Within DFT-PBEsol, Cr migration by the interstitial mechanism in θ-Al2O3 (space group C2/m) (path: the lowest for long-range travel along one line, charge 0) (remark: a rival form or path lies close; not checked against measurements) is found to have a migration volume (positive if pressure raises the barrier) of -0.3 Å^3.
Within DFT-r2SCAN, Br migration by the interstitial mechanism in rhombohedral LaAlO3 (space group R-3c) (path: the lowest for long-range travel, charge -1) (remark: rough, as the host's stress is far from linear; a rival form or path lies close; an unconfirmed saddle; not checked against measurements) is found to have a migration volume (positive if pressure raises the barrier) of 0.8 Å^3, a strain derivative of the migration barrier for biaxial strain in the (001) plane (tensile positive) of 10 meV/%, a lower limit over orientations of the slope of hopping barrier versus tensile strain, uniaxial loading along [100] of -33 meV/% and a (∂E$_m$/∂ε)_max over orientations, uniaxial stress along [100], tension positive of 26 meV/%.